First-principles data

compound  space group  functional  formation energy difference (RPA − DFT) [eV per atom]
cubic Laves phase LaIr$_{2}$  -  derived from r2SCAN and from the RPA on formation and cohesion (on PBEsol's orbitals)  0.12
LaBi  Fm-3m  derived from r2SCAN and from the RPA on formation and cohesion (on PBEsol's orbitals)  0.15